Computed values

LDA run on Heusler ZrCu2Al(110), thickness t = 6.6 Å finished: vacuum work function = 4.3 eV